Computed values

Within vdW-DF2, adsorbed OH on bare Ni(111) (molecularly adsorbed at 1.20 per nm²) is found to have a shortest bond from adsorbate O to surface Ni of 2.02 angstrom.